FeF3 (P6/mmm): theory against experiment

Curie-Weiss temperature. Calculations give -683 K with r2SCAN linear response, -617 K with r2SCAN+U and -617 K with r2SCAN+U fit to orders. Measurements give -600 K (hexagonal tungsten bronze, approximate).